Calculated properties

Task: estimate the r2SCAN+U result for MnTa2O6 (space group Pbcn).
Answer: second-order elastic constant C$_{11}$ 225 GPa, second-order elastic constant C$_{12}$ 115 GPa, second-order elastic constant C$_{13}$ 126 GPa, second-order elastic constant C$_{22}$ 212 GPa, second-order elastic constant C$_{23}$ 96.4 GPa and second-order elastic constant C$_{33}$ 277 GPa

Task: estimate the r2SCAN+rVV10 result for GeSiF6 (space group Fmmm) (remark: elastically unstable).
Answer: second-order elastic constant C$_{44}$ -2.8 GPa, second-order elastic constant C$_{55}$ -2.3 GPa and second-order elastic constant C$_{66}$ 7.8 GPa